Simulation summary

Formula; Space group; Case; Functional; Remark; Result
InGaZnO4 (amorphous); -; reaction Zn-O + H2S → Zn-SH + H-O of one molecule with one Zn-O bond, at one 1.97 Å bond picked for a low transition state and for a low product, with the attacked Zn bonded to 4 O, and the leaving O to 2 Zn and 2 In at angles of 84°, 113° and 166° to the bond; r²SCAN+rVV10; "a learned potential made the glass; other bonds change too"; zero-point shift in the energy of the molecular precursor state at the bond (free gas and empty glass as reference) 0.12 eV
ordered Hf0.5Zr0.5O2; Pc; tungsten dopant on a hafnium site neighboring a gallium dopant on a hafnium site, polar orthorhombic phase, Hf and Zr in alternate (001) planes, charge -2, spin 3/2, about C1 symmetry, nucleus: O with 1 Zr at 2.11 Å, 1 Hf at 2.12 Å and 1 W at 2.12 Å, 2.12 Å from the atom with the most spin; HSE06 hybrid DFT; -; "¹⁷O isotropic hyperfine coupling constant 1.41 MHz; axial component of the ¹⁷O hyperfine tensor, (A∥ − A_iso)/2 1.57 MHz; N↑ − N↓ in the atom's Voronoi cell 0.091 electrons; site-projected net spin of s character (PAW sphere) -0.001 electrons; local p-channel spin population (PAW-sphere projection) 0.016 electrons"
antipolar orthorhombic ZrO2 (space group Pbca) in which yttrium substitutes for 6.25% of the cations and chlorine for 3.12% of the anions; -; cell and ions relaxed to zero stress, single Zr30Y2O62Cl2 SQS cell; DFT-LDA; not checked against measurements; "smallest of the three pseudocubic lattice parameters 5.034 Å; intermediate edge length of the pseudocubic cell 5.071 Å; longest pseudocubic lattice parameter 5.252 Å"
hexagonal lanthana; -; silicon dopant on a lanthanum site, charge 0, spin 1/2, about Cs symmetry, nucleus: Si with 4 O at 1.65 to 1.68 Å, part of the defect, 3.95 Å from the atom with the most spin; HSE06 hybrid DFT; "this charge is never the stable one; probably depends on the cell's size; the isotropic part lacks core polarization"; "Si-29 contact hyperfine constant -16.7 MHz; silicon-29 dipolar hyperfine coupling constant (A∥ − A_iso)/2 -0.36 MHz"
gallium zinc oxide (amorphous, 2 Ga per 1 Zn); -; "13 non-hydroxyl O atoms (those within 4 Å of the defect) at interstitial H (charge -1; as a hydroxyl; nearest metals Ga at 2.5 Å, Zn at 2.5 Å, Zn at 2.5 Å, Zn at 2.6 Å and Ga at 2.7 Å)"; r2SCAN meta-GGA; "not checked against measurements; a learned potential made the glass; metals trap two of the electrons; includes a lasting rearrangement of the glass; without the cell's charged background, about 0.2 eV higher per unit of positive charge"; mean O 1s ΔBE (initial state, same atoms, defective minus defect-free) 0.02 eV
amorphous In-Ga-Zn-O (In:Ga:Zn = 1:2:1); -; O atom (bonded to 2 Ga and 1 Zn at 1.85 to 1.89 Å), no defects, quench #7; r²SCAN with semicore states; "such values missed their lab check; a learned potential made the glass"; C_Q(¹⁷O) 5.14 MHz
amorphous SiO2 terminated with free OH groups at 1.4 per nm²; -; "etch step (*O)2SiF2 + Cl2(g) → (*O)SiClF2 + *OCl (Cl2 breaking the Si-O back bond; once the site has reacted with 1 HF), attack on the 1.61 Å bond of the Si with pre-reaction bonds to F (1.58, 1.58 Å) and O (1.59, 1.61 Å), in a cell of 1.45 nm²"; rev-vdW-DF2//r²SCAN+rVV10; "r2SCAN+rVV10 missed its lab check on barriers; a lower path may exist; one patch of a glass that a learned potential made; one site of one small amorphous model; other bonds change too; the surface is metastable, as it has a lower form"; "activation barrier relative to the adsorbed reactants 2.53 eV; energy of the transition state with respect to the infinitely separated reactants 2.18 eV; ΔE‡_rev 1.72 eV; Ea,overall (largest value of later-state energy minus earlier-state energy) 2.53 eV"
alpha-aluminum oxide; -; vanadium dopant on an aluminum site, q = 0, S = 1, approximate C3 symmetry; DD-PBE0 on HSE06 geometries; -; "total spin-up minus spin-down population of the Al atoms 0.02 electrons; total spin-up minus spin-down population of the O atoms 0.14 electrons; total spin-up minus spin-down population of the V atoms 1.84 electrons"
the gas-phase dissociative electron attachment e⁻ + FeCp(SiH3)(CO)2 → Fe(SiH3)(CO)2⁻ (rearranged) + Cp; -; -; ωB97M-V//ωB97X-D3(BJ); "not checked against measurements; the double hybrid and the other functionals disagree; spin-contaminated"; thermodynamic threshold energy at 0 K 2.29 eV
baddeleyite (zirconium dioxide); -; platinum dopant on a zirconium site, charge -3, spin 1/2, about C1 symmetry, nucleus: O with 2 Zr at 1.98 to 2.09 Å and 1 Pt at 2.02 Å, 2.02 Å from the atom with the most spin; HSE06 hybrid DFT; this charge is never the stable one; "¹⁷O isotropic hyperfine coupling constant -22.3 MHz; axial component of the ¹⁷O hyperfine tensor, (A∥ − A_iso)/2 -2.47 MHz; ¹⁷O NQCC -3.65 MHz; η_EFG 0.20; N↑ − N↓ in the atom's Voronoi cell 0.017 electrons; site-projected net spin of s character (PAW sphere) 0.002 electrons"
4H-silicon carbide; -; vanadium dopant on a silicon site neighboring a phosphorus dopant on a carbon site, 4H, charge 0, spin 1, on quasi-cubic C and Si sites, C3v symmetry; r²SCAN on HSE06 geometries; -; "total spin-up minus spin-down population of the C atoms 0.11 electrons; total spin-up minus spin-down population of the P atoms 0.03 electrons; total spin-up minus spin-down population of the Si atoms 0.18 electrons; total spin-up minus spin-down population of the V atoms 1.68 electrons"
additional He atom in a-TiN; -; in one cell, at the most stable site, with nearby atoms N 2.33, N 2.43, Ti 2.43, N 2.47, Ti 2.87, Ti 2.88, Ti 2.89, Ti 3.05 Å away, without zero-point energy; r2SCAN meta-GGA; "not checked against measurements; a learned potential made the glass"; solution energy at the most stable site per atom, from He gas 0.62 eV